When AgCuB₂Se₄ (No. 82) ((001) in-plane biaxial strain of +1%) is calculated with HSE06, the calculated min. direct gap is 2.623 eV, the ΔE vs. the undeformed cell is 1.117 meV per atom and the mean in-plane stress σ_∥ (positive = tensile) is 1.000 GPa.

We ran RS-DDH+SOC on C₁₀H₁₀Br₄N₂Pt (No. 12) (+4.5% shear, axes [001] and [010]) and found that its calculated min. direct gap is 2.376 eV.

We ran HSE06 on In₃Ru (No. 136) (+0.5% uniaxial deformation along [100]) and found that its calculated min. direct gap is 1.118 eV, its ΔE vs. the undeformed cell is 0.189 meV per atom and its uniaxial stress (tension positive) is 0.651 GPa.

We ran LDA on a 2D sheet of As₂Se₃ (strained +2.4% along both in-plane axes) and found that its calculated min. direct gap is 0.807 eV.

When C₄H₆O₂S₂ (No. 2) is calculated with HSE06+D3(BJ), the calculated min. direct gap is 3.833 eV.

When ReRb₃O₄ (No. 44) is calculated with HSEsol, the calculated min. direct gap is 3.102 eV.

When Ti₂ZrSr₃O₉ (No. 164) (with the lattice vectors of Ba₃ZrTi₂O₉) is calculated with GW (G0W0@HSE06), the calculated min. direct gap is 4.317 eV.

We ran M05 on RhAgCs₂Cl₆ (No. 225) and found that its calculated min. direct gap is 3.212 eV and its median energy of optical transitions is 10.31 eV.

When RbCsI₂O₆ (No. 6) is calculated with LMBJ, the calculated min. direct gap is 4.120 eV.

We ran HSE06+D3 on Bi2Sb4SeTe8 (Cm) and found that its calculated min. direct gap is 0.626 eV.

We ran rev-vdW-DF2 on C₆H₆AlIO₂ (No. 2) (pressure: 1 GPa) and found that its calculated min. direct gap is 3.012 eV.

We ran r2SCAN+D4 on InSH (Pm) (+1% uniaxial strain along [001]) and found that its calculated min. direct gap is 2.082 eV.